We ran optB88-vdW on tetragonal intermetallic TaPt (#129) and found that its softest optical mode frequency at q = 0 (negative if unstable) is 105.9 1/cm. When tetragonal intermetallic SrAu2GaSn (#119) is calculated with DFT (PBEsol), the density of states within about 0.2 eV of the Fermi energy is 0.439 states/eV per atom, the isotropic shear modulus μ (Hill approximation) is 20.29 GPa, the VRH Young's modulus is 55.70 GPa, the elastic stiffness constant C11 is 91.94 GPa, the elastic stiffness constant C12 is 52.18 GPa and the elastic stiffness constant C13 is 69.08 GPa. When Pb3SeTe2 (Immm) (+1% biaxial strain in the (001) plane) is calculated with GLLB-SC, the calculated band gap E_g is 1.16 eV. When tetragonal intermetallic Pd4PtAg4 (#139) (uniaxially strained by +1% along [001]) is calculated with DFT (r2SCAN), the mean atomic volume is 15.9 A^3/atom. We ran DFT (r2SCAN) on orthorhombic MgSiN2 (#33) (under biaxial strain of +1.5% in the (100) plane) and found that its first-shell Mg bond distance (max.) is 2.149 Å and its strain along the (100) plane normal is -0.989 %. When tetragonal scandium sulfide Sc2S (#129) (under biaxial strain of -0.75% in the (100) plane) is calculated with hybrid DFT (HSE06), the density of states within about 0.2 eV of the Fermi energy is 0.545 states/eV per atom, the strain-induced change in total energy is 1.032 meV/atom and the mean in-plane stress (negative in compression) is -0.999 GPa. We ran LAK on tetragonal intermetallic Hf3RuIn2 (#123) and found that its density of states within about 0.2 eV of the Fermi energy is 0.672 states/eV per atom. We ran DFT (r2SCAN) on rhombohedral potassium sodium bismuth bromide KNa2BiBr6 (#146) (under biaxial strain of +1.6% in the (0001) plane) and found that its strain-induced change in total energy is 1.299 meV/atom and its mean in-plane stress (negative in compression) is 0.380 GPa. We ran DFT (r2SCAN) on tetragonal intermetallic WMoRu (#129) and found that its calculated density is 13.74 g/cm³, its mean distance to the closest neighbouring atom is 2.602 Å, its lattice parameter a is 3.156 Å, its unit-cell edge length c is 9.243 Å and its ⟨d⟩ from the W site to its 14 NNs is 2.881 Å. When rhombohedral beryllium cadmium zinc sulfide Be2CdZn2S5 (#160) is calculated with hybrid DFT (HSE06), the calculated band gap E_g is 3.24 eV. We ran DFT (PBEsol) on tetragonal lead cadmium selenide PbCd3Se4 (#121) and found that its elastic stiffness constant C33 is 53.48 GPa, its elastic stiffness constant C44 is 4.54 GPa, its Poisson's ratio (Hill) is 0.439, its polycrystalline longitudinal elastic wave velocity v_l is 3.049 km s⁻¹, its polycrystalline shear wave velocity is 1.007 km s⁻¹ and its Debye temperature Θ_D from the average sound velocity is 109.1 K. We ran SOGGA11-X on orthorhombic indium gallium aluminum antimonide In2GaAl3Sb6 (#21) and found that its calculated E_g^dir is 2.578 eV. When trigonal strontium vanadium palladium sulfide SrV2PdS8 (#147) is calculated with LDA+U, the mean atomic volume is 19.9 A^3/atom. We ran hybrid DFT (HSE06) on CaPtAu2 (P4/mmm) and found that its softest optical mode frequency at q = 0 (negative if unstable) is 93.86 1/cm. We ran MS0 on tetragonal intermetallic TiFe2Cr (#123) (remark: doubtful) and found that its density of states within about 0.2 eV of the Fermi energy is 0.696 states/eV per atom, its mean Fermi speed is 2.930 10⁵ m/s, its spin polarization near the Fermi level is 63.69 % and its largest local spin magnetic moment μ_spin is 1.385 Bohr magnetons. When CsCaSb (P4/nmm) is calculated with optB88-vdW, the electron band mass is 0.21 m0. When Hf2WSe2Te4 (P3m1) is calculated with rVV10, the mean atomic volume is 27.6 A^3/atom. When tetragonal intermetallic Ti3MnFe2 (#123) (at 4 GPa) is calculated with DFT (PBEsol), the mean atomic volume is 12.3 A^3/atom. When tetragonal ordered Sn0.5Ge0.5O (#99) (under biaxial strain of -4.5% in the (001) plane) is calculated with rVV10, the calculated band gap E_g is 0.41 eV. When cubic intermetallic NiSn2 (#225) is calculated with MACE-MPA-0 (machine-learned potential), the mean atomic volume is 21.0 A^3/atom. When orthorhombic ordered Ba0.25Ca0.75S (#65) (shear strain of +4.5% between the [001] and [100] directions) is calculated with DFT (r2SCAN) (remark: without LO-TO splitting), the maximum zone-center phonon frequency (no LO-TO splitting) is 286 1/cm. When triclinic ordered SrMo0.5W0.5O3 (#2) is calculated with DFT (r2SCAN) (remark: doubtful: the cell and its end members may not have kept one structure), the mixing energy relative to SrMoO3 and SrWO3 in the C2/m structure is -18.96 meV/atom. When La2BCl (R-3m) is calculated with DFT (PBEsol), the mean atomic volume is 24.4 A^3/atom. We ran DFT (r2SCAN) on hcp Ca and found that its density of states within about 0.4 eV of the Fermi energy is 1.288 states/eV per atom, its elastic stiffness constant C11 is 25.89 GPa, its elastic stiffness constant C12 is 16.56 GPa, its elastic stiffness constant C33 is 40.92 GPa, its elastic stiffness constant C44 is 4.73 GPa and its maximum phonon frequency at Γ (simulation cell) is 157.3 1/cm. We ran evGW0@r²SCAN on orthorhombic SO2 (#41) and found that its calculated E_g^dir is 7.532 eV. When GeSb2Se2Te2 (R-3m) is calculated with DFT (PBEsol) (remark: without LO-TO splitting), the maximum zone-center phonon frequency (no LO-TO splitting) is 175 1/cm. We ran DFT (r2SCAN) on orthorhombic intermetallic Ta5Ru (#65) (uniaxially strained by +3% along [100]) and found that its softest optical mode frequency at q = 0 (negative if unstable) is 103.9 1/cm. When tetragonal ordered GaP0.5As0.25Sb0.25 (#111) (lattice fixed to that of In4P2AsSb) is calculated with M08-HX, the calculated band gap E_g is 2.21 eV. When cubic intermetallic Zr2MoAu (#225) is calculated with PBEsol+SOC, the calculated band gap E_g is 0.00 eV. We ran DFT (r2SCAN) on orthorhombic cesium rubidium nickel oxide CsRbNiO2 (#63) (remark: doubtful) and found that its electron band mass is 5.15 m0. When tetragonal AgSc2AsSe2 (#119) is calculated with r²SCAN+SOC, the mean atomic volume is 27.8 A^3/atom. When tetragonal ordered Cs0.5Na0.5ZnP (#99) is calculated with DFT (PBEsol), the softest optical mode frequency at q = 0 (negative if unstable) is 64.12 1/cm.